Simulation summary

- ordered Cd₀.₂₅Zn₀.₇₅Se₀.₅Te₀.₅ (Cm, monoclinic), (001) in-plane biaxial strain of +2.4%: revPBE0 calculated smallest direct gap 2.077 eV
- ZrCoNiSi2 (I-4m2), +2% uniaxial strain along [001], other dimensions held: PBEsol+DMFT largest lasting moment of a d shell in the paramagnet 0.390 μB, largest instantaneous moment of a d shell 1.388 μB, mass enhancement of the quasiparticles 1.473
- CdCu₂O₄ (I4₁/amd, tetragonal): DFT (PBEsol) lowest optical phonon at the zone centre (negative if imaginary) 40.61 cm⁻¹
- NbTlOBr₄ (C2, monoclinic): rVV10 (remark: without LO-TO splitting) highest zone-center phonon frequency 645 cm⁻¹
- Rh₂LaB₂P (I4/mmm, tetragonal): MACE-MPA-0 (machine-learned potential) (remark: without LO-TO splitting) highest zone-center phonon frequency 502 cm⁻¹
- RhNaCs₂F₆ (Fm3̄m, cubic): DFT (PBEsol) formation energy -2.39 eV per atom
- HfSH2 (R3m): PET-OMAD-S (machine-learned potential) elastic constant C44 83.91 GPa, Poisson's ratio (Hill average) 0.207, longitudinal speed of sound in a polycrystal 5.622 km/s, transverse speed of sound in a polycrystal 3.418 km/s, elastic Debye temperature 511.6 K
- AlScZnSe₃Te (P1, triclinic), using the ZnGaAlSe₃Te cell parameters: HSE06 hybrid DFT calculated smallest direct gap 2.699 eV
- CaSr₂SbBrCl₂ (P4/mmm, tetragonal): DFT-LDA mean electronic relative permittivity 4.791, long-wavelength refractive index (mean over directions) 2.189
- GaFe (Pm3̄m, cubic): SevenNet-0 (machine-learned potential) (remark: without LO-TO splitting) highest zone-center phonon frequency 159 cm⁻¹
- TaAlSr₂O₆ (R3̄, rhombohedral): DFT (PBEsol) volume 11.7 Å³ per atom
- GaHg₂AgSe₄ (I4̄2m, tetragonal): HSE06 hybrid DFT volume 27.3 Å³ per atom
- TaW3Si8 (Pmmm): DFT (PBEsol) (remark: without LO-TO splitting) highest zone-center phonon frequency 438 cm⁻¹
- CsS (Immm, orthorhombic): M06-SX calculated smallest direct gap 2.759 eV
- InPt₅As (P4/mmm, tetragonal): DFT (PBEsol) density of states within about 0.2 eV of the Fermi level 0.171 states/eV per atom
- IrZn2 (P-62m): PET-MAD-S 1.6 (machine-learned potential) formation energy -0.21 eV per atom